Computed values

compound & symmetry & functional & ΔE$_{f}$ [eV/atom] \\
\hline
Ni$_{3}$CdSnS$_{2}$ & R-3m & r2SCAN & -0.43 \\
(ClO2)SbF6 & Cmm2 & r2SCAN+rVV10 & -1.66 \\
LiHfRh$_{2}$ & Fm-3m & PBEsol & -0.66 \\
Rh$_{2}$CuH$_{2}$ & I4/mmm & r2SCAN & 0.04 \\